r2SCAN on r2SCAN+rVV10 geometries gives a surface Ag atom (bonded to H and 9 Ag; level with the adsorbate-free surface's top heavy atom; one of 4 alike) beside the adsorbed product of the step H2 → H* + H* (H2 dissociates at a bond to H) on pristine Ag(111) (coverage 0.87 per nm²) (remark: the product may have lower forms) a Bader charge of Ag (ground state) of 0.06 e and a Bader charge of Ag (with the core hole, counting its charge) of 0.47 e.
r²SCAN predicts that silver diffusing by the vacancy mechanism in cubic Mo-Al compound Mo<sub>3</sub>Al (Pm-3n) (on Mo's site, paired with a vacancy of Mo) has a Bader charge of Ag (in the lowest state) of -0.75 e, a magnetic moment of Ag (in the lowest state) of 0 μB, a relaxation volume (in the lowest state) of -2.3 Å³, a shortest Ag-Al distance (in the lowest state) of 2.62 Å and a shortest Ag-Mo distance (in the lowest state) of 2.80 Å.
r²SCAN gives silver diffusing by the vacancy mechanism in hexagonal Ti<sub>3</sub>SiC<sub>2</sub> (P6<sub>3</sub>/mmc) (on Si's site, paired with a vacancy of Si) a Bader charge of Ag (at the transition state) of -1.08 e, a magnetic moment of Ag (at the transition state) of 0 μB, a relaxation volume (at the transition state) of 8.8 Å³, a shortest Ag-Si distance (at the transition state) of 2.45 Å and a shortest Ag-Ti distance (at the transition state) of 2.63 Å.
r²SCAN gives an Ag atom inserted into amorphous Si<sub>3</sub>N<sub>4</sub> (charge +2, mean over cells' lowest sites) (remark: a learned potential made the glass; charge or spin leaves the guest in some cells; the guest binds to a flaw of the glass in some cells) a Bader charge of Ag of 0.68 e and a net spin moment of 1 μB.
r²SCAN predicts that silver diffusing by the vacancy mechanism in orthorhombic Ni<sub>2</sub>Si (nickel silicide) (Pnma) (on Ni's site, paired with a vacancy of Ni, axes b < a < c) has a Bader charge of Ag (at the transition state) of -0.29 e, a magnetic moment of Ag (at the transition state) of 0 μB, a relaxation volume (at the transition state) of 6.7 Å³, a shortest Ag-Si distance (at the transition state) of 2.44 Å and a shortest Ag-Ni distance (at the transition state) of 2.59 Å.